First-principles data

formula & symmetry & theory & shear modulus of elasticity [GPa] & elastic modulus [GPa] & expt. \\
\hline
α-B$_6$O & - & r²SCAN & 220 & 504 & shear modulus 204 GPa, Young's modulus 470 GPa (ceramic, 298 K, with <1% boron, extrapolated to zero porosity) \\
MnFe$_4$Ga & P3m1 & r²SCAN & 66 & 171 & - \\
Ag$_2$MgSiSeS$_3$ & Cm & r²SCAN & 17 & 47 & - \\
Sc$_2$ZnN & Cmcm & r²SCAN & 57 & 147 & - \\
Hf$_3$MnRu$_4$ & P4/mmm & r²SCAN & 95 & 246 & - \\
LiCuO & I4/mmm & r²SCAN & 36 & 93 & - \\
ScZr$_7$N$_8$ & C2/m & r2SCAN+rVV10 & 163 & 406 & - \\
AgBiP$_2$Se$_6$ & R$\bar{3}$ & r2SCAN+rVV10 & 13 & 33 & - \\
CaMn2Bi2 & P-3m1 & r²SCAN & 23 & 59 & - \\
Al2BiAs & P-4m2 & r2SCAN+rVV10 & 34 & 85 & - \\
Sc$_4$TaN$_5$ & C2/m & r2SCAN+rVV10 & 187 & 447 & - \\
Zr$_3$ZnO & Cmcm & r²SCAN & 82 & 206 & - \\
Sc$_5$Te$_2$ & Cmcm & GGA-PBEsol & 29 & 76 & - \\
ordered Hf$_{0.875}$Zr$_{0.125}$O$_2$ & P$\bar{1}$ & r²SCAN & 102 & 262 & - \\
NaTbCdTe$_3$ & Cmcm & r2SCAN+rVV10 & 12 & 32 & - \\
La6AlSi2 & Immm & r²SCAN & 23 & 59 & - \\
ZnAlPS & R3m & r2SCAN+rVV10 & 44 & 112 & - \\
Zr$_3$V$_3$C & Fd$\bar{3}$m & r²SCAN & 53 & 137 & - \\
Hg$_{16}$Cd$_{15}$ReO$_{16}$Se$_{16}$ & P1 & r²SCAN & 12 & 32 & - \\
VFeSb & F$\bar{4}$3m & r²SCAN & 44 & 108 & - \\
Ba$_2$Au$_3$Sn & Pmm2 & r2SCAN+rVV10 & 21 & 55 & - \\
Pt$_3$S$_4$ & R$\bar{3}$m & r2SCAN+rVV10 & 41 & 102 & - \\
L12 ScGa$_3$ & Pm$\bar{3}$m & r²SCAN & 42 & 108 & - \\
RhSiS$_3$ & R$\bar{3}$ & r2SCAN+rVV10 & 27 & 69 & - \\